Calculations on tetragonal SrLi (P4/mmm) with SCAN (remark: doubtful: it includes the strain energy of another functional's geometry) yield a ΔE_mix vs. Fm-3m Sr and Fm-3m Li of 7.130 meV atom⁻¹.